First-principles data

compound & symmetry & system & theory & workfunction [eV] & observed \\
\hline
Mn & Im-3m, cubic & (411) surface plane & r²SCAN & 3.75 & Mn (I-43m): work function 4.14 eV (contact potential) \\